Calculated properties

Within r2SCAN+rVV10, Au(110) (Fm-3m) on Bi$_{12}$GeO$_{20}$(110) (I23) is found to have a shortest interatomic distance across the interface of 2.28 angstrom and an interfacial dipole energy of 1.24 eV. Na(110) (Im-3m) on NiAs(10-11) (P6$_{3}$/mmc), fit 3 was studied in r2SCAN+rVV10, where its shortest interatomic distance across the interface equals 2.79 angstrom and its ΔΦ (Na relative to NiAs) equals -1.77 eV. a CuAlS$_{2}$(110) (I-42d)/Cu$_{2}$ZnSnS$_{4}$(100) (I-4) stack was studied in r2SCAN+rVV10 with HSE06 band edges, where its valence band lineup (CuAlS$_{2}$ measured from Cu$_{2}$ZnSnS$_{4}$) equals -0.263 eV and its conduction band lineup (CuAlS$_{2}$ measured from Cu$_{2}$ZnSnS$_{4}$) equals 1.54 eV. Within r2SCAN+rVV10, MoP$_{2}$(010) (Cmc2$_{1}$) on Zn$_{2}$SnO$_{4}$(011) (Imma) [spinel (111)] (remark: this method failed a lab check: work of separation) is found to have an ideal work of separation (W$_{sep}$) of 2.52 J/m2. Within r2SCAN+rVV10, MoO$_{2}$(001) (P4$_{2}$/mnm) on La$_{2}$SiO$_{5}$(10-1) (P2$_{1}$/c) (remark: this method failed a lab check: work of separation) is found to have an ideal work of separation (W$_{sep}$) of 1.35 J/m2. Within r2SCAN+rVV10, Cu$_{2}$CdSiTe$_{4}$(001) (I-42m) on Ba$_{2}$In$_{2}$O$_{5}$(100) (Ima2) is found to have a shortest interatomic distance across the interface of 1.80 angstrom. Within r2SCAN+rVV10 with HSE06 band edges, PtTe$_{2}$(0001) (P-3m1) on a ScF$_{3}$(110) (Pm-3m) substrate (remark: this method failed a lab check: a barrier's change between two metals on one substrate) is found to have a Schottky barrier Φ$_{n}$ of 0.805 eV and a Schottky barrier Φ$_{p}$ of 7.99 eV. Within r2SCAN+rVV10, Sc$_{3}$InN(100) (Pm-3m) on TiC(100) (Fm-3m) is found to have an ideal work of separation (W$_{sep}$) of 3.94 J/m2, a shortest interatomic distance across the interface of 2.22 angstrom and a ΔΦ (Sc$_{3}$InN relative to TiC) of -1.29 eV. Ni(111)/rhombohedral trifluoride-type AlF$_{3}$(01−12) was studied in r2SCAN+rVV10, where its interface spacing equals 2.06 angstrom. a MgTe$_{2}$O$_{5}$(010) (Pbcn)/Zr$_{3}$GeO$_{8}$(101) (I-42m) stack was studied in r2SCAN+rVV10 with HSE06 band edges, where its valence band lineup (MgTe$_{2}$O$_{5}$ measured from Zr$_{3}$GeO$_{8}$) equals 1.06 eV and its conduction band lineup (MgTe$_{2}$O$_{5}$ measured from Zr$_{3}$GeO$_{8}$) equals -1.38 eV. Within r2SCAN+rVV10, V(110) (Im-3m) on Cu$_{2}$WS$_{4}$(001) (I-42m) (remark: this method failed a lab check: work of separation) is found to have an ideal work of separation (W$_{sep}$) of 2.71 J/m2. Within r2SCAN with hybrid band edges, amorphous La$_{0.6}$Hf$_{0.4}$O$_{1.7}$/GaN (remark: a learned potential made the glass; this method failed a lab check: barrier for electrons) is found to have an electron injection barrier of 1.77 eV.